| Compound | Space group | Method | V/N [Å3/atom] |
|---|---|---|---|
| Nb$_3$W$_2$Mo | #10 | r²SCAN+SOC | 17 |
| Tl$_3$BiTe$_4$ | #139 | HSE06 | 34 |